We ran PET-OMat-S (machine-learned potential) on Co$_3$CuNi (Cm) and found that its bulk modulus K is 181 GPa.

We ran SevenNet-l3i5 (machine-learned potential) on SnPb$_2$Ge$_2$Si (Cm) (remark: doubtful: it relaxed to a cell whose proportions differ from the given one's by over 8%) and found that its bulk modulus K is 48 GPa.